Simulation summary

Compound & Case & Method & Remark & Isotropic ¹⁷O hyperfine coupling a [MHz] & Axial ¹⁷O hyperfine coupling b (A∥ = a + 2b) [MHz] & Quadrupole coupling eQVzz/h of ¹⁷O [MHz] & Net spin on the atom (in its Voronoi cell) [electrons] \\
\hline
m-hafnium dioxide & substitutional Lu impurity at the Hf site, charge 0, spin 1/2, about C1 symmetry, nucleus: O with 2 Hf at 2.00 to 2.09 Å and 1 Lu at 2.14 Å, 2.86 Å from the atom with the most spin & DD-PBE0 on HSE06 geometries & a lower, rearranged state exists & -4.36 & -4.59 & 1.05 & 0.025 \\